First-principles data

1. Ni2TeO6 (P42/mnm): DFT (PBE) density of states within about 0.4 eV of the Fermi level 0.424 states/eV per atom
2. Ti3NbO8 (Immm), on the lattice of Ti3VO8: r2SCAN meta-GGA (remark: doubtful) density of states within about 0.4 eV of the Fermi level 0.340 states/eV per atom
3. Li2SrTa2Se7 (I4/mmm): DFT (PBEsol) density of states within about 0.4 eV of the Fermi level 0.256 states/eV per atom
4. RuC2 (Immm), on the lattice of RuB2: DFT (PBE) density of states within about 0.4 eV of the Fermi level 0.330 states/eV per atom, Drude plasma energy (mean over directions) 4.958 eV, resistivity times mean free path, ρλ (mean over directions) 12.50 10⁻¹⁶ Ω m²
5. WTi3O8 (P2/m), +1.5% shear strain between [010] and [001]: vdW-DF-cx (remark: doubtful) density of states within about 0.4 eV of the Fermi level 0.398 states/eV per atom
6. ScCoSi (Pnma): r2SCAN meta-GGA density of states within about 0.4 eV of the Fermi level 0.500 states/eV per atom
7. PdTeSe (P2_1/c), +0.8% uniaxial strain along [001]: DFT-LDA density of states within about 0.4 eV of the Fermi level 0.572 states/eV per atom
8. NbWO5 (Pmc2_1): r2SCAN meta-GGA density of states within about 0.4 eV of the Fermi level 0.283 states/eV per atom
9. Pd8In3Bi (P-6m2): vdW-DF-C09 density of states within about 0.4 eV of the Fermi level 0.432 states/eV per atom
10. Mo4AlSe8 (F-43m): DFT (PBEsol) density of states within about 0.4 eV of the Fermi level 0.378 states/eV per atom, spin polarisation near the Fermi level -22.41 %, largest spin moment on one atom 0.199 μB
11. Nb3MoS7Se (P3m1), +1.5% biaxial strain in the (0001) plane: GFN1-xTB (tight binding) density of states within about 0.4 eV of the Fermi level 0.748 states/eV per atom, energy relative to the unstrained cell 3.740 meV/atom, mean in-plane stress, positive in tension 2.094 GPa
12. InCu3S3 (R-3): DFT (PBEsol) density of states within about 0.4 eV of the Fermi level 0.187 states/eV per atom
13. Fe7O8 (R-3m), -3% uniaxial strain along [0001]: r2SCAN meta-GGA density of states within about 0.4 eV of the Fermi level 0.605 states/eV per atom, spin polarisation near the Fermi level -28.29 %, largest spin moment on one atom 3.863 μB
14. Li2MnTa3O8 (R3m), +3% uniaxial strain along [0001]: DFT (PBE) density of states within about 0.4 eV of the Fermi level 0.279 states/eV per atom, spin polarisation near the Fermi level 7.52 %, largest spin moment on one atom 3.961 μB, energy relative to the unstrained cell 3.753 meV/atom, uniaxial stress, positive in tension 3.331 GPa
15. Sn3SiTe8 (P-3m1): LAK density of states within about 0.4 eV of the Fermi level 0.441 states/eV per atom
16. ZrTaNbN3 (Amm2), +0.75% uniaxial strain along [100]: DFT (PBE) density of states within about 0.4 eV of the Fermi level 0.323 states/eV per atom
17. Zr3Si3N8 (R-3m): DFT (PBE) density of states within about 0.4 eV of the Fermi level 0.087 states/eV per atom
18. Ni8In2Se (P4/mmm), on the lattice of Pd8In2Se: DFT (PBE) (remark: doubtful) density of states within about 0.4 eV of the Fermi level 1.339 states/eV per atom
19. PtNi2GeSi2 (Pmm2), at 4 GPa: DFT (PBEsol) density of states within about 0.4 eV of the Fermi level 0.267 states/eV per atom
20. Nb4NiSi (P4/mcc): DFT-LDA density of states within about 0.4 eV of the Fermi level 0.895 states/eV per atom
21. WTaS4 (P-3m1): PW91 (remark: doubtful) density of states within about 0.4 eV of the Fermi level 0.327 states/eV per atom
22. Ti3V2Si3 (P63/mcm), +3% biaxial strain in the (10-10) plane: DFT (PBEsol) density of states within about 0.4 eV of the Fermi level 0.722 states/eV per atom
23. CrAu4 (I4/m), no spin: WC (remark: doubtful) density of states within about 0.4 eV of the Fermi level 1.489 states/eV per atom
24. HfSn3Se8 (Pm-3m): PW91 density of states within about 0.4 eV of the Fermi level 0.740 states/eV per atom
25. InB5As6 (Amm2): GFN1-xTB (tight binding) (remark: doubtful: it relaxed to a cell whose proportions differ from the given one's by over 8%) density of states within about 0.4 eV of the Fermi level 0.125 states/eV per atom
26. YTiZr2 (P3m1), -1% biaxial strain in the (0001) plane: r2SCAN meta-GGA density of states within about 0.4 eV of the Fermi level 1.142 states/eV per atom
27. Fe3CoB4 (Imm2): DFT (PBEsol) density of states within about 0.4 eV of the Fermi level 0.649 states/eV per atom, spin polarisation near the Fermi level -45.85 %, largest spin moment on one atom 1.485 μB
28. Ti5Nb2NiSi8 (Pm): DFT (PBEsol) density of states within about 0.4 eV of the Fermi level 0.478 states/eV per atom
29. W3MoGe2Si6 (C2/m), -3% biaxial strain in the (100) plane: DFT (PBEsol) density of states within about 0.4 eV of the Fermi level 0.155 states/eV per atom
30. Ru2CoPdSi8 (R3m): DFT (PBE) density of states within about 0.4 eV of the Fermi level 0.374 states/eV per atom
31. NiCu2O4 (I4_1/a): revPBE density of states within about 0.4 eV of the Fermi level 0.530 states/eV per atom
32. V5B2Si T2 phase, +2% biaxial strain in the (001) plane: TPSS density of states within about 0.4 eV of the Fermi level 0.502 states/eV per atom